compound & symmetry & system & theory & remark & γ_surf [J m-2] \\
\hline
La₃Mn₄Sn₄ & Immm, no. 71 & (001) surface plane & DFT-r2SCAN & - & 1.13 \\
CdS & P63mc & (11-22) surface & DFT-r2SCAN & - & 0.59 \\
YTiO₃F & C2/m, no. 12 & (111̄) surface plane & DFT-r2SCAN & - & 0.82 \\
PrPd₂Sn₄ & Cmcm, no. 63 & (311) surface plane & r²SCAN+rVV10 & - & 1.10 \\
Zr₄Ru & I4/m, no. 87 & (100) surface plane & DFT-r2SCAN & - & 1.77 \\
Hf₄C₃Sb & P6₃/mmc, no. 194 & (0001) surface plane & DFT-r2SCAN & - & 1.35 \\
Al₄CO₄ & Cmc2₁, no. 36 & (021) surface plane & DFT-r2SCAN & may be polar & 1.90 \\
Sc3Zr2In3 & P63/mcm & (11-20) surface & DFT-r2SCAN & - & 1.40 \\
AgHg₂GaTe₄ & I4̄2m, no. 121 & (001) surface plane & r²SCAN+rVV10 & - & 0.25 \\
Hg2SeS & P-4m2 & (112) surface & DFT-r2SCAN & - & 0.21 \\
Cu₂ZnSnTe₂Se₂ & P1, no. 1 & (101̄) surface plane & r²SCAN+rVV10 & - & 0.55 \\
CdAs₂ & P3̄m1, no. 164 & (123̄1) surface plane & r²SCAN+D4 & perhaps lowered by a distortion & 0.38 \\